Simulation summary

* gaseous Ru(N(CH3)2)F4: PBE0-D3(BJ)//ωB97X-D3(BJ) energy of the quartet relative to the doublet 14.0 kJ/mol